When Pd8As2P (C2/m) is calculated with PET-MAD-S 1.6 (machine-learned potential), the shear modulus (VRH average) is 21.50 GPa, the modulus of elasticity (Hill average) is 61.45 GPa, the Poisson's ratio (Hill) is 0.429, the longitudinal sound velocity v_l (polycrystalline) is 4.093 km s⁻¹, the polycrystalline shear wave velocity is 1.444 km s⁻¹ and the Debye temperature from elastic constants is 197.7 K.

When As substituting for Al in γ′-Ni3Al (Pm-3m) (1 in 8) is calculated with DFT (r2SCAN), the density of electronic states g(E) within roughly 0.4 eV on either side of the Fermi level is 0.629 states/eV per atom, the spin polarization near the Fermi level is -45.65 %, the total spin magnetic moment of the cell is 6.342 μ_B and the maximum site-projected spin moment is 0.321 μ_B.

We ran AM05 on Y2Sc2BiTe3 (Cmmm) (remark: doubtful: it includes the strain energy of another functional's geometry) and found that its ΔE_mix vs. Cmmm Sc4BiTe3 and Cmmm Y4BiTe3 is 22.14 meV atom⁻¹.

We ran hybrid DFT (HSE06) on Sc_Co in tetragonal Sn2Co (No. 140) (1 in 8) and found that its substitution energy is -0.65 eV.

When a (10-10) slab of hexagonal InPtSr (No. 189) (6.6 Å film) is calculated with SOGGA (remark: doubtful), the density of electronic states g(E) within roughly 0.2 eV on either side of the Fermi level is 0.445 states/eV per atom.

When Zn_Ni (4-fold site) in tetragonal Ni5AuTe8 (No. 119) (1 in 10) is calculated with HISS, the density of electronic states g(E) within roughly 0.4 eV on either side of the Fermi level is 0.459 states/eV per atom.

When Mn substituting for Ru in La5Ru3Al2 (I213) (1 in 12) is calculated with PBE0 (remark: doubtful), the calculated width of the largest electronic gap close to E_F is 0.647 eV, the calculated E_gap (HOMO-LUMO) is 0.647 eV and the total spin magnetic moment of the cell is 3 μ_B.

When V_Ni^0 (site 4 of 4) in monoclinic Ni4Pd3Co (No. 6) (32-atom cell) is calculated with DFT (PBEsol), the density of electronic states g(E) within roughly 0.4 eV on either side of the Fermi level is 1.347 states/eV per atom, the spin polarization near the Fermi level is -61.58 %, the total spin magnetic moment of the cell is 21.58 μ_B and the maximum site-projected spin moment is 1.969 μ_B.

We ran DFT (r2SCAN) on the (100) surface of Pu2Rh2In (P4/mbm) (3.7 Å film) and found that its work function Φ is 3.00 eV.

We ran DFT (LDA) on Bi_Te (next to 1 Au and 2 Ga) in tetragonal Ga5AuTe8 (No. 111) (3.12% Bi) and found that its calculated E_gap (HOMO-LUMO) is 0.000 eV.

When a (11-20) slab of hexagonal Lu2O2Se (No. 194) (7.4 Å film) is calculated with SCAN+rVV10, the IP is 5.30 eV.

When Ar_i^0 in trigonal MnRaTeO6 (No. 149) (27-atom cell) is calculated with HLE16, the total spin magnetic moment of the cell is 9.002 μ_B and the maximum site-projected spin moment is 3.425 μ_B.